1. Cu2Sn (I4/mmm): PBEsol volume per atom 15 Å³ per atom
2. AgMo3 (Pm-3m): PBE+SOC volume per atom 16 Å³ per atom